Within PBE, Si₂As₂O [Cmc2₁] (remark: doubtful: it includes the strain energy of another functional's geometry) is found to have a ΔHf of -0.64 eV atom⁻¹.
the ordered Si₀.₅Sn₀.₅ (100) surface [Pmm2] (film thickness: 14.9 Å, termination: H) was studied in HSE06, where its valence band maximum below the vacuum level equals 4.82 eV.
Within PBEsol, neutral antisite Ag on the Te sublattice (AgTe) in AgInSTe [R3m] (calculated in a cell of 28 atoms) is found to have an average outward breathing displacement of the defect's nearest neighbours of -0.086 Å and a maximum change in position of a host atom of 0.158 Å.
Within PBE, the C54-TiSi₂ (100) surface (6.0 Å slab) is found to have a work function Φ of 4.01 eV. Experimentally, TiSi2 (Fddd) has a work function of 3.95 eV.
NbMn [R-3m] was studied in PET-OMat-S (machine-learned potential), where its bulk modulus B0 equals 191 GPa.
A (100)-oriented film of Pd₂PtCo₃O₆ (thickness: approx. 13 Å, indexing: ordered cell, substitution: Se for outermost O) was studied in PBE, where its work function Φ equals 4.87 eV.
Within PBEsol, Ga₄NAs₂Sb [Pmm2] is found to have a DOS within ~0.4 eV of EF of 0.095 states/eV per atom.
Within PBEsol, MoReS₂Te₂ [Imm2] is found to have a V/N of 21.2 Å³ per atom.
A neutral Rh vacancy in BaRh2 [Fd-3m] (24-atom cell) was studied in PBEsol (remark: doubtful: the average over energy may be far from the value at the Fermi level itself, and can even change the other way), where its DOS within ~0.4 eV of EF equals 1.339 states/eV per atom.
ordered Sn₀.₅Si₀.₅SSe [Pm] was studied in optB88-vdW (remark: doubtful: the gap is so narrow that the bands may be crossed or inverted), where its theoretical band gap Eg equals 0.11 eV.
Within PBEsol, a (100)-oriented film of PdNiInSb (thickness: approx. 7 Å, indexing: ordered cell, substitution: Sn for outermost In) is found to have a DOS within ~0.2 eV of EF of 0.469 states/eV per atom.
dhcp Co [P63/mmc] was studied in WC, where its DOS within ~0.4 eV of EF equals 1.008 states/eV per atom, its spin polarization ratio near the Fermi energy equals -55.63 % and its maximum site-projected spin moment equals 1.616 Bohr magnetons. In the lab, Co (phase not stated) shows an ordered moment of 1.71 μB (for Co, spin moment, 3d plus 4s, neutron diffraction).
Bi incorporated on the Se sublattice (BiSe) (site 4 of 4) in CdMn₃Se₄ [P3m1] (doped with 25% bismuth and biaxially strained by +2.4% in the (0001) plane) was studied in SCAN, where its cell spin magnetic moment equals 14 Bohr magnetons and its maximum site-projected spin moment equals 4.488 Bohr magnetons.
NbWTe₄ [P6̄m2] was studied in LDA (remark: doubtful: the average over energy may be far from the value at the Fermi level itself, and can even change the other way), where its DOS within ~0.4 eV of EF equals 0.476 states/eV per atom.
Within PBEsol, a (010) slab of diaspore (HAlO₂) [Pnma] (7.1 Å slab) is found to have a film thickness t from the outermost nuclear positions of 6.207 Å and a minimum nearest-neighbour distance of 1.018 Å.
A sheet of Pb2SeS was studied in PBE, where its valence band maximum below the vacuum level equals 4.49 eV.